{"formula": "Co-Pt compound CoPt", "sg": "P2/m", "case": "(001) slab, thickness t = 12.9 Å", "xc": "PBEsol", "electron work function [eV]": 5.42}
{"formula": "NbSnS2Se2", "sg": "P3m1", "case": "neutral S interstitial, 24-atom cell", "xc": "r²SCAN+rVV10", "mean density of states in a window of roughly ±0.4 eV centred on EF [states/eV per atom]": 0.238}